Computed values

crystal  space group  case  functional  result
AgIn₃P₂Te₂  P4̄m2  free carriers (electrons)  HSE06 + spin-orbit coupling  Seebeck coefficient (1e+18 cm⁻³ doping, 300 K) -177 μV/K; Seebeck coefficient (1e+19 cm⁻³ doping, 300 K) -57 μV/K
palladium phosphide (PdP₂)  C2/c  for T = 300 K  DFT (r2SCAN)  phonon frequency below which 50% of the heat is carried 66 1/cm; phonon frequency below which 90% of the heat is carried 153 1/cm